r2SCAN run on BaIn4Te7 (001) [#31] finished: surface energy = 0.30 J/m^2
r2SCAN+rVV10 run on (HI)(I2) [#2], (01-1) surface finished: surface energy = 0.15 J/m^2
r2SCAN+rVV10 run on PdSeI2 (1-11) [#2] finished: surface energy = 0.20 J/m^2
r2SCAN run on Pr2Sm3Sn4 (001) [#14] finished: surface energy = 0.98 J/m^2
r2SCAN run on TiWP2 (105) [#44] finished: surface energy = 2.20 J/m^2
r2SCAN run on LiPrSb (112) [#129] finished: surface energy = 0.83 J/m^2
r2SCAN run on Fe13Ge2 (11-1) [#12] finished: surface energy = 2.36 J/m^2
r2SCAN+rVV10 run on InSnF3 (100) [#8] (remark: perhaps lowered by a distortion) finished: surface energy = 0.29 J/m^2
r2SCAN run on ScNi4As2 (221) [#136], treated as non-magnetic finished: surface energy = 1.50 J/m^2
r2SCAN run on Hf3Cr2Ga6 (100) [#59] finished: surface energy = 1.74 J/m^2
r2SCAN run on SrO2 (strontium peroxide) [#71], (301) surface finished: surface energy = 0.52 J/m^2
r2SCAN run on Mg2Pt (110) [#140] finished: surface energy = 1.12 J/m^2
r2SCAN run on ScCrTeO6 [P-31c], (2-1-14) surface finished: surface energy = 1.42 J/m^2
r2SCAN run on Ti4C3O (01-15) [#166] finished: surface energy = 1.91 J/m^2
r2SCAN+rVV10 run on C4N4S3 (021) [#11] finished: surface energy = 0.18 J/m^2
r2SCAN+rVV10 run on Th2Cu2Sn (061) [#65] finished: surface energy = 1.48 J/m^2
r2SCAN run on wolframite-type magnesium tungstate (010) [#13] finished: surface energy = 0.66 J/m^2
r2SCAN run on TaNbO4 [C2/m], (201) surface finished: surface energy = 0.81 J/m^2
r2SCAN run on Ta3Ga2 (310) [#127] finished: surface energy = 2.61 J/m^2
r2SCAN run on BeSiAsP (221) [#9] finished: surface energy = 1.16 J/m^2
r2SCAN run on HfMn2Ga5 (101) [#139] finished: surface energy = 1.30 J/m^2
r2SCAN+rVV10 run on KI (potassium iodide) [#225], (210) surface finished: surface energy = 0.24 J/m^2; vs observed: KI (Fm-3m): surface energy 0.139 J/m² ((001) face, extrapolated to 0 K, cleavage or contact angle)
r2SCAN run on Sc2Co (312) [#140] finished: surface energy = 1.26 J/m^2
r2SCAN run on Ta5Mo6Fe (001) [#71] finished: surface energy = 2.78 J/m^2